First-principles data

LaY2ScSe6 (R3) by r²SCAN+rVV10 -> field gradient Vzz (La) 4.06 ×10²¹ V/m², field gradient's asymmetry (La) 0.00, quadrupole coupling size (La) 20.2 MHz, highest NQR line (La) 4.33 MHz, field gradient Vzz (Sc) -0.24 ×10²¹ V/m², field gradient's asymmetry (Sc) 0.00
MgMn2(PO4)2 (P1) by r²SCAN+U -> field gradient Vzz (Mg) 0.84 ×10²¹ V/m², field gradient's asymmetry (Mg) 0.81, quadrupole coupling size (Mg) 4.06 MHz, highest NQR line (Mg) 1.11 MHz
LuTeO3Br (Pnma) by r2SCAN meta-GGA -> field gradient Vzz (Lu) -22.8 ×10²¹ V/m², field gradient's asymmetry (Lu) 0.25, quadrupole coupling size (Lu) 1925 MHz, highest NQR line (Lu) 410 MHz, field gradient Vzz (Te) -45.7 ×10²¹ V/m², field gradient's asymmetry (Te) 0.32
Mn2Ca2Ge2N (C2/m) by r2SCAN meta-GGA -> field gradient Vzz (N) -1.30 ×10²¹ V/m², field gradient's asymmetry (N) 0.67, quadrupole coupling size (N) 0.643 MHz, highest NQR line (N) 0.591 MHz
Zr2CN (P4/mmm) by r2SCAN meta-GGA -> field gradient Vzz (C) 0.08 ×10²¹ V/m², field gradient's asymmetry (C) 0.00, field gradient Vzz (N) -0.38 ×10²¹ V/m², field gradient's asymmetry (N) 0.00, quadrupole coupling size (N) 0.188 MHz, highest NQR line (N) 0.141 MHz
NiMg2 (Fddd) by r2SCAN meta-GGA -> field gradient Vzz (Ni) -5.36 ×10²¹ V/m², field gradient's asymmetry (Ni) 0.06, quadrupole coupling size (Ni) 21.0 MHz, highest NQR line (Ni) 10.5 MHz
Rb4SiTe4 (P42/nmc) by r²SCAN+rVV10 -> field gradient Vzz (Te) 53.3 ×10²¹ V/m², field gradient's asymmetry (Te) 0.20
SnGa2CaO6 (R3) by r2SCAN meta-GGA -> field gradient Vzz (Ca) 3.68 ×10²¹ V/m², field gradient's asymmetry (Ca) 0.00, quadrupole coupling size (Ca) 3.63 MHz, highest NQR line (Ca) 0.779 MHz, field gradient Vzz (Sn) 3.84 ×10²¹ V/m², field gradient's asymmetry (Sn) 0.00
VNbC (P3m1) by r2SCAN meta-GGA -> field gradient Vzz (Nb) 0.04 ×10²¹ V/m², field gradient Vzz (V) -2.94 ×10²¹ V/m², field gradient's asymmetry (V) 0.00, quadrupole coupling size (V) 3.70 MHz, highest NQR line (V) 0.793 MHz, field gradient Vzz (C) 0.10 ×10²¹ V/m²
Pd2MoGe3 (Pmc21) by r2SCAN meta-GGA -> field gradient Vzz (Mo) -2.91 ×10²¹ V/m², field gradient's asymmetry (Mo) 0.31, quadrupole coupling size (Mo) 1.55 MHz, highest NQR line (Mo) 0.455 MHz
Cu2CoBr6 (Ibam) by r²SCAN+U+rVV10 -> field gradient Vzz (Cu) -11.5 ×10²¹ V/m², field gradient's asymmetry (Cu) 0.49, quadrupole coupling size (Cu) 61.2 MHz, highest NQR line (Cu) 31.8 MHz, field gradient Vzz (Co) 4.02 ×10²¹ V/m², field gradient's asymmetry (Co) 0.11
Sn2Cu5S7 (C2) by r2SCAN meta-GGA -> field gradient Vzz (Sn) 9.14 ×10²¹ V/m², field gradient's asymmetry (Sn) 0.05
Y6BiAs2Te3 (C2/m) by r²SCAN+rVV10 -> field gradient Vzz (Bi) 6.27 ×10²¹ V/m², field gradient's asymmetry (Bi) 0.63, quadrupole coupling size (Bi) 64.0 MHz, highest NQR line (Bi) 10.3 MHz, field gradient Vzz (As) -1.31 ×10²¹ V/m², field gradient's asymmetry (As) 0.50
cubic double perovskite TaScSr2O6 by r2SCAN meta-GGA -> field gradient Vzz (Sr) 0.00 ×10²¹ V/m², field gradient Vzz (Sc) 0.00 ×10²¹ V/m², field gradient Vzz (Ta) 0.00 ×10²¹ V/m², field gradient Vzz (O) -0.76 ×10²¹ V/m², field gradient's asymmetry (O) 0.00, quadrupole coupling size (O) 0.469 MHz
U2BiCs3S9 (P-3m1) by r²SCAN+rVV10 -> field gradient Vzz (Bi) 0.62 ×10²¹ V/m², field gradient's asymmetry (Bi) 0.00, quadrupole coupling size (Bi) 6.28 MHz, highest NQR line (Bi) 1.05 MHz
CrBaNaH6 (F-43m) by r2SCAN meta-GGA -> field gradient Vzz (H) 0.60 ×10²¹ V/m², field gradient's asymmetry (H) 0.36, quadrupole coupling size (H) 0.041 MHz, highest NQR line (H) 0.035 MHz
K2CdPuS4 (P2/m) by r²SCAN+rVV10 -> field gradient Vzz (Cd) 3.53 ×10²¹ V/m², field gradient's asymmetry (Cd) 0.59
ScCuOSe (P4/nmm) by r2SCAN meta-GGA -> field gradient Vzz (Se) 7.78 ×10²¹ V/m², field gradient's asymmetry (Se) 0.00
CoLa2 (C2/m) by r²SCAN+rVV10 -> field gradient Vzz (Co) -8.92 ×10²¹ V/m², field gradient's asymmetry (Co) 0.08, quadrupole coupling size (Co) 90.6 MHz, highest NQR line (Co) 19.4 MHz
AlZnAgCu (P4mm) by r2SCAN meta-GGA -> field gradient Vzz (Zn) 1.28 ×10²¹ V/m², field gradient's asymmetry (Zn) 0.00, quadrupole coupling size (Zn) 3.78 MHz, highest NQR line (Zn) 1.13 MHz, field gradient Vzz (Al) 0.03 ×10²¹ V/m²
ordered Hf0.25Ti0.75P (P3m1) by r2SCAN meta-GGA -> field gradient Vzz (Hf) -7.08 ×10²¹ V/m², field gradient's asymmetry (Hf) 0.00, quadrupole coupling size (Hf) 577 MHz, highest NQR line (Hf) 124 MHz
CuCs2Br2Cl2 (Cmce) by r²SCAN+U+rVV10 -> field gradient Vzz (Cs) 1.81 ×10²¹ V/m², field gradient's asymmetry (Cs) 0.02, quadrupole coupling size (Cs) 0.150 MHz, highest NQR line (Cs) 0.032 MHz, field gradient Vzz (Cu) -10.4 ×10²¹ V/m², field gradient's asymmetry (Cu) 0.08
Na4U3MoN8 (R-3m) by r2SCAN meta-GGA -> field gradient Vzz (Mo) -1.12 ×10²¹ V/m², field gradient's asymmetry (Mo) 0.83, quadrupole coupling size (Mo) 0.594 MHz, highest NQR line (Mo) 0.162 MHz
InZnAg2 (P4mm) by r2SCAN meta-GGA -> field gradient Vzz (Zn) -2.30 ×10²¹ V/m², field gradient's asymmetry (Zn) 0.00, quadrupole coupling size (Zn) 6.79 MHz, highest NQR line (Zn) 2.04 MHz, field gradient Vzz (In) -8.82 ×10²¹ V/m², field gradient's asymmetry (In) 0.00